Calculated properties

crystal & space group & case & theory & residual electrical resistivity [μΩ·cm] & residual electrical resistivity normalized by defect concentration [μΩ cm per % of sites] \\
\hline
Al3Sc & No. 221 & randomly distributed substitutional P on Al sites, 12.0 per 100 lattice sites, or 16% of the Al sites, atoms at rest, averaged over directions & r2SCAN + Kubo-Greenwood on PBEsol geometries & 86.3 & 7.2 \\